Relaxed structures from a DFT study of the reaction HCOOH* → HCOO* + H* on Mo(110) precovered with 2.7 N(CH3)2 per nm²

They can include metastable forms and reference structures, such as a clean host or a free molecule. Learned potentials proposed many of the starting structures, and made any amorphous part.

A slab (C6H18Mo64N3), relaxed in rev-vdW-DF2 with the first 32 atoms held:
91
Lattice="10.9074 0 0 -3.6358 10.2836 0 0 0 22.5" pbc="T T F"
Mo 0 0 6
Mo 2.727 0 6
Mo 5.454 0 6
Mo 8.181 0 6
Mo -0.909 2.571 6
Mo 1.818 2.571 6
Mo 4.545 2.571 6
Mo 7.272 2.571 6
Mo -1.818 5.142 6
Mo 0.909 5.142 6
Mo 3.636 5.142 6
Mo 6.363 5.142 6
Mo -2.727 7.713 6
Mo 0 7.713 6
Mo 2.727 7.713 6
Mo 5.454 7.713 6
Mo 0.909 1.285 8.226
Mo 3.636 1.285 8.226
Mo 6.363 1.285 8.226
Mo 9.089 1.285 8.226
Mo 0 3.856 8.226
Mo 2.727 3.856 8.226
Mo 5.454 3.856 8.226
Mo 8.181 3.856 8.226
Mo -0.909 6.427 8.226
Mo 1.818 6.427 8.226
Mo 4.545 6.427 8.226
Mo 7.272 6.427 8.226
Mo -1.818 8.998 8.226
Mo 0.909 8.998 8.226
Mo 3.636 8.998 8.226
Mo 6.363 8.998 8.226
Mo 3.64 5.139 10.444
Mo 0.004 7.704 10.444
Mo 5.44 0.007 10.48
Mo 10.901 0 10.451
Mo 1.819 2.577 10.479
Mo 4.532 2.591 10.461
Mo 7.277 2.57 10.467
Mo 9.976 2.574 10.455
Mo 0.922 5.127 10.465
Mo 6.378 5.139 10.484
Mo 9.086 5.132 10.487
Mo 2.717 7.722 10.461
Mo 5.466 7.71 10.464
Mo 8.172 7.722 10.455
Mo -0.894 10.282 10.469
Mo 4.545 10.281 10.454
Mo 0.869 1.254 12.549
Mo -0.876 6.451 12.549
Mo 6.409 1.295 12.561
Mo 9.081 1.319 12.609
Mo 5.372 3.868 12.579
Mo 4.546 6.427 12.587
Mo 1.828 6.486 12.563
Mo -1.855 8.976 12.556
Mo 3.667 9.004 12.595
Mo 6.345 8.965 12.608
Mo 3.589 1.237 12.696
Mo 2.722 3.769 12.697
Mo 0.028 3.915 12.703
Mo 8.275 3.881 12.708
Mo 7.208 6.392 12.704
Mo 0.959 9.043 12.688
N 7.713 5.128 14.446
N 1.391 3.894 14.454
N 0.44 10.257 14.454
H 6.026 0.825 14.798
H 1.216 1.785 14.816
H 5.773 4.216 14.764
H -1.265 6.013 14.794
H 1.514 6.032 14.753
H -1.538 9.447 14.771
C 6.63 4.654 15.323
C 1.532 5.075 15.321
C 8.77 5.607 15.35
C -0.621 9.735 15.331
C 5.159 0.409 15.352
C 1.334 2.74 15.366
H 2.484 5.04 15.883
H 6.204 5.484 15.921
H -0.27 8.847 15.889
H 1.92 9.846 15.946
H 4.8 1.194 16.046
H 2.264 2.655 15.963
H 7 3.865 16.007
H 9.155 4.786 15.986
H 0.697 5.145 16.046
H 8.391 6.418 16.003
H 2.687 0.215 16.064
H 0.474 2.829 16.058
